When Au_Al (next to 10 Al and 2 Mo) in MoAl5 intermetallic (space group C2/c) (1-in-30 replacement) is calculated with r²SCAN-L, the electronic DOS in a window of about ±0.4 eV centered on the Fermi energy is 0.212 states/eV per atom. When Se_I in sodium technetium iodide (Na2TcI6) (space group R-3) (1-in-24 replacement) is calculated with r²SCAN+rVV10, the electronic DOS in a window of about ±0.4 eV centered on the Fermi energy is 0.727 states/eV per atom.